Cu3Ge (Pm-3m), (311) surface, 6.6 Å film by PET-MAD-S 1.6 (machine-learned potential) => surface energy 1.29 J/m²